DFT results

compound; space group; case; theory; surface energy [J/m2]
monoclinic ZnSrAs2O7; P2_1/c; (10-4) slab; r2SCAN meta-GGA; 0.64
monoclinic FeBe15O16; Cm; (001) slab; r2SCAN meta-GGA; 1.33
triclinic SnIn5Sb3Te; P1; (2-10) slab; r2SCAN meta-GGA; 0.44
tetragonal Zn3Dy5; I4/mcm; (102) slab; r2SCAN meta-GGA; 1.14